bare Pt(111), C atom (in C2H6Ga; bonded to 3 H and Ga; one of 2 alike) of the adsorbed product of the step GaMe3 → GaMe2* + Me*, coverage 0.94 per nm²
functional: PBEsol ΔSCF on r2SCAN+rVV10 geometries
remark: its lab check passed, but had no case like this; the program warned about the relaxation's electronic state; the product may have lower forms
C 1s binding energy (referenced to the Fermi level, calibrated to one measured line): 282.62 eV